Lu2In3P5 in #6; r2SCAN+rVV10; average volume per atom: 23.5 Å^3/atom
BiIr2O7 in #13; r2SCAN+rVV10 (remark: the magnetic order is undecided); largest local moment: 0.07 Bohr magnetons; volume magnetization μ_0M: 0.04 T; absolute DOS spin polarization at E_F: 21 %; energy gain of the FM state over the most stable alternative spin configuration: 1 meV per magnetic atom
TiV2S7 in #2; HSE06+D3 (remark: the magnetic order is undecided); largest local moment: 1.37 Bohr magnetons; volume magnetization μ_0M: 0.07 T
CoGaSb2 in #64; r2SCAN+rVV10; largest local moment: 1.21 Bohr magnetons; volume magnetization μ_0M: 0.00 T; absolute DOS spin polarization at E_F: 0.00 %; energy gain of the FM state over the most stable alternative spin configuration: -20 meV per magnetic atom
K3Mg3Co5Ir4O24 in #149; r2SCAN+rVV10; ρ_calc: 4.86 g cm⁻³; E_hull (compound itself excluded from the hull): 153 meV atom⁻¹; cohesive energy E_c: 4.75 eV atom⁻¹
NbBeB(11-21) surface in #187; DFT-r2SCAN; WF: 4.24 eV
FeBe3 in Pmmn; DFT-r2SCAN; largest local moment: 1.14 Bohr magnetons; volume magnetization μ_0M: 0.00 T; absolute DOS spin polarization at E_F: 0.00 %; energy gain of the FM state over the most stable alternative spin configuration: -77 meV per magnetic atom
Gd2ZrO5 in #63; DFT-r2SCAN; energy of the lowest non-altermagnetic order relative to the lowest altermagnetic order: -3.6 meV per magnetic atom